DFT results

Q: What does scattering in proportion to the density of states in r2SCAN with spin-orbit coupling give for SrCaGe [Pnma] (temperature: 900, doping: 20)?
A: The n-type Seebeck coefficient S (n = 10²⁰ cm⁻³, T = 900 K, scattering rate ∝ DOS) is -84 uV/K and the Seebeck coefficient α at 900 K for 10²⁰ cm⁻³ hole doping with relaxation time τ ∝ 1/DOS is 257 uV/K.